DFT results

r2SCAN+rVV10 gives the P21/c monoclinic phase of ZrO<sub>2</sub> with Ga dopants at 6.25% of cation sites and charge-neutralizing O vacancies at 1.56% of sites (relaxed lattice parameters and positions (zero stress), one Zr<sub>30</sub>Ga<sub>2</sub>O<sub>63</sub> SQS, no configurational averaging) a mass density ρ of 5.767 g/cm^3 and an effective polar phonon frequency of 346 cm^-1.
harmonic transition-state theory on RPBE//rev-vdW-DF2 predicts that CH<sub>3</sub>C(CH)CH<sub>3</sub>* → CH<sub>3</sub>C(C)CH<sub>3</sub>* + H* on Ir(111) has a 200 °C forward rate constant, log10(k/s⁻¹) of 13.0, a 300 °C forward rate constant, log10(k/s⁻¹) of 13.1, a 400 °C forward rate constant, log10(k/s⁻¹) of 13.1 and a lg(k<sub>rev</sub>/s⁻¹) at 300 °C, site-normalised, unit coverages of 6.2.
DFT-PBEsol gives Rh/1T-SnS<sub>2</sub> monolayer (single adatom) (without surface reaction) (remark: the same calculation in r2SCAN+rVV10 missed its lab check) an energy gain on adsorption of an isolated atom, E(slab) + E(free atom) − E(adatom/slab) of 5.71 eV.
transition-state theory on rev-vdW-DF2//r2SCAN+rVV10 gives the reaction O-H* + TiI4 → O-TiI3* + HI (first ligand exchange) on (101) surface of α-cristobalite SiO<sub>2</sub> with 4.9 Q³ silanols per nm² (A<sub>cell</sub> = 1.63 nm²) (remark: r2SCAN+rVV10 missed its lab check on barriers) a log10 of the reaction rate per free site (s⁻¹) from the gas phase at 1 Torr and 100 °C of -0.4, a log10 of the reaction rate per free site (s⁻¹) from the gas phase at 1 Torr and 200 °C of -0.6, a log10 of the reaction rate per free site (s⁻¹) from the gas phase at 1 Torr and 300 °C of -0.6, a log10 of the reaction rate per free site (s⁻¹) from the gas phase at 1 Torr and 400 °C of -0.7, a log10 of the rate constant (s⁻¹) for reaction from the adsorbed state at 100 °C of 5.2 and a log10 of the rate constant (s⁻¹) for reaction from the adsorbed state at 200 °C of 6.7.
optB88-vdW//r2SCAN+rVV10 predicts that a full inhibitor layer of ethanol (bound by EtOH → C2H5O* + H*, opening a bond of the surface) on Si(100)-(2×1) with H-Si-Si-H surface dimers (one H per dimer atom) (1.18 nm² supercell, coverage of 3.4 molecules/nm²) (remark: r2SCAN+rVV10 missed its lab check on layers' densities and losses; this layer may not form) has a mean reaction energy per molecule of -0.90 eV and a reaction energy of re-inserting the least stable molecule into the layer of -0.68 eV.
LAK with a full core hole on r2SCAN geometries gives an O atom (neighbours In at 2.03 Å (which has 5 O), In at 2.09 Å (6 O), In at 2.16 Å (4 O); 3.35 Å from the defect) at an O vacancy (charge 0; the missing O was bonded to 3 In and 1 Ga; nearest metals In at 1.7 Å, Ga at 1.8 Å, In at 2.4 Å, In at 2.6 Å and Zn at 3.3 Å) in low-density amorphous structure of InGaZnO<sub>4</sub> at 5.53 grams per cubic centimetre (smeared by 1 eV, energy axis anchored to the peak position measured for ZnO) (remark: not checked against measurements; a learned potential made the glass) an O K-edge absorption cross section at the 1st of 3 peaks of 1.17 Mb, a cross section at the 2nd of 3 maxima in the O K-edge NEXAFS of 0.63 Mb and an O K-edge XAS peak height (absolute cross section, 3rd of 3 peaks) of 0.54 Mb.
HSE06 (relaxed in HSE06) predicts that amorphous indium gallium oxide (In:Ga = 3:1 in atomic ratio) with interstitial hydrogen (E<sub>F</sub> at the CBM, referenced to ½H<sub>2</sub>) (remark: a learned potential made the glass; not checked against measurements; some of its traps are shallow in r2SCAN, and may ionise in a larger cell) has a σ(E<sub>f</sub>) over sites, q = -1 of 0.48 eV and a formation energy standard deviation across sites (charge -1, -1 state restricted to the hydride) of 0.34 eV.
transition-state theory on optB88-vdW//r2SCAN+rVV10 predicts that the reaction [C2F3O2]* + Ru(tmm)(CO)3 → [C2F3O2]Ru(tmm)(CO)2* + CO (Ru(tmm)(CO)3 = tricarbonyl(trimethylenemethane)ruthenium) at a full inhibitor layer of CF3COOH (bound by CF3COOH → C2O2F3* + ½ H2; 5.6 per nm²), less one molecule per cell, on bare TiN(100) (1.78 nm² cell, gas at 10 Pa) (remark: not checked against measurements; from a constrained structure, not a true saddle; its electronic state is in doubt; the final products' energy is unknown; with estimated vibrations) has a log10 of the site-normalised net rate (s⁻¹) at 150 °C, parallel reactions not considered of -56.6, a log10 of the site-normalised net rate (s⁻¹) at 250 °C, parallel reactions not considered of -46.2 and a log10 of the site-normalised net rate (s⁻¹) at 350 °C, parallel reactions not considered of -39.1.
LAK gives rock-salt YSb (Fm-3m) (r2SCAN structure) (remark: without dispersion, so weakly bound layers or chains may lie too far apart) a ballistic conductance per unit area across the (001) plane of 0.0971 ×10¹⁵ S/m², a ballistic conductance per unit area across the (110) plane of 0.0992 ×10¹⁵ S/m² and a ballistic conductance per unit area across the (111) plane of 0.101 ×10¹⁵ S/m².
r2SCAN-D4//ωB97X-D3(BJ) gives the gas-phase EI fragmentation pathway AsOF<sub>2</sub> + e⁻ → AsOF + F⁺ + 2e⁻ (remark: not checked against measurements) a minimum energy thermochemically required for the reaction at 0 K of 20.21 eV.
PBE0-D3(BJ) predicts that gaseous ZrBr (remark: spin-orbit coupling is treated only roughly; a ground state's spin is unsure) has a dipole moment of the molecule, μ of 3.89 D, a HOMO level of -4.93 eV, a calculated H-L gap of 2.97 eV, a zero-point vibrational energy (ZPVE) of 1.6 kJ mol⁻¹, a standard absolute molar entropy, 298 K of 265 J/(mol K) and a harmonic wavenumber of the strongest infrared band of 264 cm^-1.
r2SCAN with HSE06 band edges gives interstitial Co in hafnium(IV) oxide (#29) (μ<sub>i</sub> = μ<sub>i</sub>(pure element) for every species) (remark: a lower state may be missing; not checked against measurements) a formation energy for E<sub>F</sub> in the middle of the band gap of 3.22 eV and a stable charge state q at midgap E<sub>F</sub> of 1 e.
RPBE//rev-vdW-DF2 gives H<sub>2</sub> adsorbed on the Si-terminated (10-11) surface of hexagonal MoSi<sub>2</sub> (remark: the same calculation in rev-vdW-DF2 missed its lab check) a ΔE<sub>ads</sub> (negative for stable adsorption) of 0.01 eV.
ωB97M-V//ωB97X-D3(BJ) predicts that the gas-phase ion-pair formation e⁻ + Hf(NMe2)(OH) → Hf(NMe2)⁺ + OH⁻ + e⁻ (remark: not checked against measurements) has a minimum energy thermochemically required for the reaction at 0 K of 9.81 eV.
r2SCAN+rVV10 predicts that Si<sub>0.5</sub>Ge<sub>0.5</sub>(100)-(2×1) with one Cl per dimer atom, after substituting F for 0.8 Cl per nm² (1.23 nm² slab cell) (remark: one random arrangement of the alloy) has a number of cleaved back bonds in the supercell of 0.0.
PBEsol Born charges predicts that the cell's unreacted Ge-H bonds (7, held in place) around the step Ge-H* + HfCl4 → Ge-Cl* + HfHCl3 on dimerized Ge(100) slab (2×1 reconstruction, one terminal H per dimer atom) (1.3 nm² per periodic cell) (remark: not checked against measurements; the product may have lower forms; rough, from few k-points) has a total IR intensity of their stretching modes after the reaction step (electric field normal to the surface) of 138 km/mol.
rev-vdW-DF2 on r2SCAN+rVV10 geometries gives one H2O molecule in a-SiOₓ (x = 1.5, Si<sub>44</sub>O<sub>66</sub> model) (one amorphous cell, at its Si6O6 ring bottleneck, nearest atom 2.13 Å from the center in the gas-free matrix, minimum penetrant–matrix distance H–O 1.79 Å) (remark: not checked against measurements; the glass is a bond-switching model) a permeation barrier (highest point on the lowest-barrier path through the glass, relative to the free gas) of 0.71 eV and a diffusion barrier (highest point on the lowest-barrier path through the glass, relative to the lowest-energy site) of 1.28 eV.
scalar-relativistic r2SCAN predicts that the isolated neutral Sb–Pb diatomic system (Φ = V/V<sub>C</sub>, with V<sub>C</sub> the bare-nucleus Coulomb repulsion, lowest electronic state found) (remark: not checked against measurements) has a screening function at an interatomic distance of 0.9 Å of 0.00862, a screening function at an interatomic distance of 1 Å of 0.00608 and a screening function at an interatomic distance of 1.1 Å of 0.00427.
RPBE gives Ta in the Σ7 (0001) twist grain boundary of HCP Ru (solute concentration at the boundary of 1 atom/1.33 nm²) (remark: only its sign in r2SCAN was checked against measurements) a solute-induced change in the work of separation per solute atom in the Rice-Wang model, lowest-energy site on either fracture surface (negative = embrittling) of -0.10 eV.
r2SCAN-D4/SMD//B3LYP-D4 predicts that the wet-etch step in which aqueous OH⁻ breaks the Sn-O bond of the SnO<sub>2</sub> cluster model Sn(OH)<sub>2</sub>F-OSn(OH)<sub>3</sub> (explicit solvation by 3 extra waters, 1 molar etchant, hydrolytic mechanism) (remark: this method missed its lab check; the change with temperature is unreliable; the metal has fewer neighbors than in many solids, so may react far more easily than its film; the metal may hold too few waters; ωB97M-V's barriers on metals are below measured ones; forms with a further bridge, which can be much lower, were left out) has a log10 k (Eyring, per bond, k in s⁻¹, 80 °C, 1 M etchant) of 6.1.
PBEsol ΔSCF on r2SCAN+rVV10 geometries predicts that a Si atom (in Cl4H2NSi2; bonded to 3 Cl and Si) of the adsorbed product of the step N-Si(SiCl3)Cl2* + NH3 → N-Si(SiCl3)Cl(NH2)* + HCl (earlier: Si2Cl6 binds at N-H and loses Cl as HCl; SiCl3 = trichlorosilyl) on (0001) face of beta-Si<sub>3</sub>N<sub>4</sub> bearing 6.0 NH<sub>2</sub> and 6.0 NH species per square nanometre (0.67 nm⁻² coverage) (remark: its lab check passed, but had no case like this; the product may have lower forms) has a Si 2p3/2 core-level binding energy (CLBE, from the surface's pre-adsorption vacuum level, aligned to one measured peak) of 106.80 eV and a Si 2p3/2 chemical shift referenced to the substrate's own Si 2p3/2 line of 2.25 eV.
HSE06 + Boltzmann transport with a constant mean free path predicts that MoAl<sub>12</sub> (#204) (structure optimized with r2SCAN) (remark: not checked against measurements) has a transverse orbital magnetoresistance ratio averaged over three axes for field times mean free path of 100 T nm of 4.3 %, a transverse orbital magnetoresistance ratio averaged over three axes for field times mean free path of 1000 T nm of 100 %, a three-axis-averaged longitudinal orbital magnetoresistance at Bλ = 100 T·nm of 2.5 % and a three-axis-averaged longitudinal orbital magnetoresistance at Bλ = 1000 T·nm of 40 %.
ωB97M-V//ωB97X-D3(BJ) gives the unimolecular decomposition of IrF<sub>2</sub>Cl(g) to IrF<sub>2</sub>(g) and Cl(g) (remark: not checked against measurements) an energy required to break the bond at T = 0 K of 2.40 eV.
detailed balance with unit sticking on r2SCAN+rVV10//rev-vdW-DF2 gives CH<sub>3</sub>CH<sub>2</sub>CH<sub>3</sub>* on Si-terminated PtSi(011) (setting with b < a < c) (remark: the same calculation in rev-vdW-DF2 missed its lab check on binding energies) a base-10 logarithm of the desorption rate constant in s⁻¹ at 200 °C of 11.7, a base-10 logarithm of the desorption rate constant in s⁻¹ at 300 °C of 12.2 and a base-10 logarithm of the desorption rate constant in s⁻¹ at 400 °C of 12.5.